Lu4NH4 [P-3m1]
functional: DFT-PBE
calculated VBM–CBM gap: 0.00 eV

B1 Ca1 Na1 O3 [No. 176]
functional: DD-r2SCANH
calculated VBM–CBM gap: 7.23 eV

BiCd2O2(AsO4) [Cmc21]
functional: DFT-HSE06
calculated VBM–CBM gap: 3.70 eV

ordered Na$_{0.5}$Li$_{0.5}$CuTe [No. 11]
functional: DFT-HSE06
calculated VBM–CBM gap: 1.87 eV

Ba2 O1 S1 [No. 166]
functional: DFT-HSE06
calculated VBM–CBM gap: 3.05 eV

wolframite InTaO$_4$ [No. 13]
functional: DFT-HSE06
calculated VBM–CBM gap: 5.34 eV

H6 Mn1 Na1 Sr2 [No. 225]
functional: DFT-HSE06
calculated VBM–CBM gap: 3.09 eV

rocksalt YS [No. 225]
functional: DFT-r2SCAN
calculated VBM–CBM gap: 0.00 eV
experimental value: band gap 0 eV (a metal, no gap)

Ag1 Cd1 Cs1 Se2 [No. 67]
functional: DD-RSH-CAM with spin-orbit coupling
calculated VBM–CBM gap: 3.20 eV

P1 S4 Sr1 Tl1 [No. 11]
functional: DFT-HSE06
calculated VBM–CBM gap: 3.22 eV

AgBiO3 [R-3]
functional: DFT-HSE06
calculated VBM–CBM gap: 0.00 eV
experimental value: optical gap 0.87 eV (diffuse reflectance)

S1 Si1 Ta1 [No. 129]
functional: DFT-r2SCAN
calculated VBM–CBM gap: 0.00 eV